DFT results

| Crystal | Symmetry | Functional | Result |
|---|---|---|---|
| (010)-oriented alpha'-Sr₂SiO₄ surface | #62 | r2SCAN meta-GGA | surface formation energy 0.93 J/m2 |
| Mg₆HgMnO₈ | #123 | r2SCAN+U | B_0 158 GPa |